ClHf (R-3m)
functional: r2SCAN+D4
total magnetic moment per atom: 0.0 Bohr magnetons per atom

V2WCr (F-43m)
functional: r²SCAN
total magnetic moment per atom: 0.0 Bohr magnetons per atom

BaMn2O4 (P21/c)
functional: r2SCAN+U
total magnetic moment per atom: 0.0 Bohr magnetons per atom

Pr3Sb5Zr (P63/mcm)
functional: r²SCAN
remark: 4f moments left out
total magnetic moment per atom: 0.0 Bohr magnetons per atom

AlLa3Se6 (Cmc21)
functional: r2SCANh
total magnetic moment per atom: 0.0 Bohr magnetons per atom

AgGaGeSe4 (I-4)
functional: r²SCAN
total magnetic moment per atom: 0.0 Bohr magnetons per atom

LaS3Sb (P21/c)
functional: r2SCAN+rVV10
total magnetic moment per atom: 0.0 Bohr magnetons per atom

Ca4MnTe5 (I-4)
functional: r2SCAN+rVV10
remark: the magnetic order is undecided
total magnetic moment per atom: 0.5 Bohr magnetons per atom

LiZnP (F-43m)
functional: HSEsol
total magnetic moment per atom: 0.0 Bohr magnetons per atom

Pd5Si (C2/m)
functional: r²SCAN
total magnetic moment per atom: 0.0 Bohr magnetons per atom

Hf2Te3 (P63/mmc)
functional: r2SCAN+rVV10
total magnetic moment per atom: 0.0 Bohr magnetons per atom

2H-WSe2 (P63/mmc)
functional: r2SCAN+rVV10
total magnetic moment per atom: 0.0 Bohr magnetons per atom